Calculated properties

| Formula | Case | Theory | Remark | O 1s binding energy shift in the initial-state approximation, relative to the O mean in the pristine film [eV] | ΔE_B(O 1s, initial state) with respect to the same site in the defect-free cell [eV] |
|---|---|---|---|---|---|
| melt-quenched amorphous InGaZnO4 (quench rate 270 K/ps) | O atom (bonded to 1 In, 1 Ga and 1 Zn; 3.32 Å from the defect) at an O vacancy holding one H (charge +1; as H on metal; the missing O was bonded to 2 In, 1 Ga and 1 Zn; nearest metals Ga at 1.8 Å, Zn at 2.2 Å, In at 2.6 Å, In at 2.8 Å and Ga at 3.3 Å) | r2SCAN | not checked against measurements; a learned potential made the glass; without the cell's charged background, about 0.2 eV higher per unit of positive charge; with the core hole its sign may differ | -0.01 | 0.05 |